Calculated properties

Ni6GaO8 in Fm-3m | r2SCAN meta-GGA | E_form: -1.19 eV per atom
NbO5N in C2/c | rev-vdW-DF2 | average volume per atom: 12.8 Å³ per atom